At the r2SCAN level, Ca2 Cu1 O6 Rh1 in P21/c shows a formation energy per atom of -1.76 eV atom⁻¹.
According to r2SCAN, magnesium silver antimonide (MgAgSb) in Pnma has a formation energy per atom of -0.24 eV atom⁻¹.
According to r2SCAN, Pd4 Si3 Y2 Zn1 in P-4m2 has a formation energy per atom of -0.89 eV atom⁻¹.
At the r2SCAN+rVV10 level, C11H9F2NO3 in P21 shows a formation energy per atom of -0.43 eV atom⁻¹.
At the r2SCAN+rVV10 level, C18H8F2S2 in P21/c shows a formation energy per atom of -0.09 eV atom⁻¹.
At the r2SCAN level, Au4 Cu1 Ta1 in P4/mmm shows a formation energy per atom of -0.07 eV atom⁻¹.
According to r2SCAN+rVV10, CsCuAm2Se4 in Cmcm has a formation energy per atom of -1.54 eV atom⁻¹.
At the r2SCAN level, Ce1 N4 Th1 Ti1 in Cmcm shows a formation energy per atom of -1.71 eV atom⁻¹.
At the r2SCAN level, BaNb3O7N in Cm shows a formation energy per atom of -2.74 eV atom⁻¹.
At the r2SCAN level, Ca4 P4 Si1 in P42/nmc shows a formation energy per atom of -1.20 eV atom⁻¹.
According to r2SCAN+rVV10, I4 La1 Sr1 in C2/c has a formation energy per atom of -1.80 eV atom⁻¹.
According to r2SCAN, Ag2 La1 in Imma has a formation energy per atom of -0.30 eV atom⁻¹.
At the r2SCAN level, Sn3 Sr2 Zn5 in Ibam shows a formation energy per atom of -0.39 eV atom⁻¹.
According to r2SCAN+rVV10, In3 Na4 Sb1 Se8 in R-3m has a formation energy per atom of -0.94 eV atom⁻¹.
At the r2SCAN level, Y4MgIn3 in I4/mmm shows a formation energy per atom of -0.52 eV atom⁻¹.
At the r2SCAN level, As4 Ir3 La2 Ru1 in P-4m2 shows a formation energy per atom of -0.91 eV atom⁻¹.
According to r2SCAN, Pd9 Rh4 Ti11 in Cmmm has a formation energy per atom of -0.63 eV atom⁻¹.
According to r2SCAN+rVV10, F7 Hg2 Pa1 in Cc has a formation energy per atom of -2.99 eV atom⁻¹.
According to r2SCAN, Ga1 Ge2 Na1 O6 in C2/c has a formation energy per atom of -1.95 eV atom⁻¹.
At the r2SCAN level, Ba1 Ga2 Ge1 Mn1 in P4/mmm shows a formation energy per atom of -0.34 eV atom⁻¹.
At the r2SCAN level, MgHf3Rh4 in R-3m shows a formation energy per atom of -0.90 eV atom⁻¹.
At the r2SCAN level, Ag3 La1 Y2 in P4/mmm shows a formation energy per atom of -0.30 eV atom⁻¹.
At the r2SCAN level, Ga4 In5 in C2/m shows a formation energy per atom of 0.06 eV atom⁻¹.
At the r2SCAN level, Mo9 Ni1 Si6 in I-42m shows a formation energy per atom of -0.38 eV atom⁻¹.
According to r2SCAN+rVV10, As2 Ba2 Cu1 in C2/m has a formation energy per atom of -1.04 eV atom⁻¹.
At the r2SCAN+rVV10 level, KLa5Te8 in I-4 shows a formation energy per atom of -1.85 eV atom⁻¹.
At the r2SCAN level, ordered Rh2As0.5P0.5 in R-3m shows a formation energy per atom of -0.68 eV atom⁻¹.
According to r2SCAN, Gd1 O8 Sm1 V2 in I-4m2 has a formation energy per atom of -3.27 eV atom⁻¹.
According to r2SCAN, Lu5 O12 Tc2 in C2/m has a formation energy per atom of -3.14 eV atom⁻¹.
At the r2SCAN+rVV10 level, Ag1 Br4 Hg1 K1 in P21/m shows a formation energy per atom of -0.88 eV atom⁻¹.
According to r2SCAN, Rh3Pd2Pt3 in C2/m has a formation energy per atom of 0.01 eV atom⁻¹.
At the r2SCAN+rVV10 level, Ag3 S1 Se3 Ta1 in R3m shows a formation energy per atom of -0.45 eV atom⁻¹.